According to the study of adsorption in HSE06+D4 (starting from r2SCAN's structures), hexagonal titanium diboride (10-11) has an E_ads of CO (HSE06+D4) of -1.61 eV.
According to the study of adsorption in HSE06+D4 (starting from r2SCAN's structures), the (010) surface of Rh3Bi2S2 (C2/m) has an E_ads of CO (HSE06+D4) of -2.30 eV.
At the the study of adsorption in HSE06+D4 (starting from r2SCAN's structures) level, the (20-1) surface of MoGeAs (C2/m) shows an E_ads of CO (HSE06+D4) of -1.67 eV.
According to the study of adsorption in HSE06+D4 (starting from r2SCAN's structures), the (10-1) surface of Ba2Ag2Te3 (C2/m) has an E_ads of CO (HSE06+D4) of -0.29 eV.